Computed values

Within DFT (PBEsol), In4Sb3I3 [P2/m, No. 10] (biaxial ε_∥ = -0.75%, (001) plane) is found to have a first-shell I bond distance (max.) of 3.226 Å and an ε_⊥ (normal to the (001) plane) of 0.469 %. Mn2PI [Cm] (-2% uniaxial strain along [100]) was studied in DFT (PBE), where its first-shell I bond distance (max.) equals 3.257 Å and its average lateral strain equals 0.237 %. Sn2F3I [Cmcm, No. 63] (-0.5% strain applied along the [100] axis) was studied in DFT (PBEsol), where its first-shell I bond distance (max.) equals 3.808 Å and its average lateral strain equals 0.151 %. Na6Cl5I [Cmmm, No. 65] (biaxial ε_∥ = +0.5%, (001) plane) was studied in DFT (PBEsol), where its first-shell I bond distance (max.) equals 3.072 Å and its ε_⊥ (normal to the (001) plane) equals -0.203 %. Within DFT (PBE), Cs2SnBr3I3 [Fmm2, No. 42] is found to have a first-shell I bond distance (max.) of 2.903 Å. Li2PdI6 [I4/mmm, No. 139] was studied in DFT (PBE) (remark: doubtful), where its first-shell I bond distance (max.) equals 2.982 Å. Cs2Pb2Cl3I3 [Pmm2, No. 25] (under an applied pressure of 1 GPa) was studied in DFT (PBE), where its first-shell I bond distance (max.) equals 3.219 Å and its volumetric change equals -5.390 %. BeIBr [Ima2, No. 46] (biaxial ε_∥ = -1.2%, (001) plane) was studied in r2SCAN+D3(BJ), where its first-shell I bond distance (max.) equals 2.412 Å and its ε_⊥ (normal to the (001) plane) equals 1.068 %.